Computed values

* cubic Br₃Ca₃Sn [Pm-3m]: r²SCAN density 3.47 g cm⁻³, energy relative to competing phases 140 meV atom⁻¹, E_coh 3.55 eV per atom, N(EF) 0.56 per eV per atom